DFT results

crystal & symmetry & system & theory & remark & result \\
\hline
TiCl4 & P2/c & on the lattice of ZrCl4 & HSE03 & - & calculated smallest direct gap 3.513 eV \\
intermetallic Fe7Ni & C2/m, monoclinic & -1% biaxial strain in the (001) plane & EAM (force field) & - & volume 11 Å³ per atom \\
Cs4Sn3S3 & Fmm2 & - & r²SCAN & - & energy of formation -0.7 eV per atom \\
Ag2FeNiO4 (silver iron nickel oxide) & C2/c, monoclinic & - & r²SCAN & - & largest spin moment on one atom 4.020 μB \\
TiWO5 (titanium tungsten oxide) & Pmn2_1, orthorhombic & +0.5% biaxial strain in the (010) plane & PET-OMat-S (machine-learned potential) & - & volume 14 Å³ per atom \\
In2AsP & P3m1, trigonal & +1% biaxial strain in the (0001) plane & r²SCAN & - & calculated smallest direct gap 0.490 eV \\
WMoS2Se2 & P-6m2 & - & PBE+D3(BJ) & - & lowest optical phonon at the zone centre (negative if imaginary) 32.60 cm⁻¹ \\
Ge2Sn3SiN8 & Pm, monoclinic & - & r²SCAN & doubtful & hole mass (harmonic mean over directions) 2.018 m_e \\
In4Sb3As & P-43m, cubic & - & r2SCAN+rVV10 & - & calculated band gap 0.0 eV \\
MnB2ZrO6 & R-3, rhombohedral & - & mBJ & - & largest spin moment on one atom 4.691 μB \\
calcium carbonate & Ama2, orthorhombic & at 5 GPa & GW (G₀W₀@PBE) & - & calculated band gap 7.7 eV \\
Hg3SnSe2Te2 & C2/m, monoclinic & - & GGA-PBE & - & energy of formation -0.1 eV per atom \\
Zn3HgS3Se & P3m1, trigonal & - & Stillinger-Weber (force field) & - & elastic constant C44 26.75 GPa \\
intermetallic BaPtBi & P2_13, cubic & - & PET-OMat-S (machine-learned potential) & - & bulk modulus 47 GPa \\
intermetallic Al2Cu & P4/mmm, tetragonal & - & GGA-PBE & without LO-TO splitting & top optical phonon 339 cm⁻¹ \\
CdZnSeO & I212121 & - & MACE-MPA-0 (machine-learned potential) & - & bulk modulus 72 GPa \\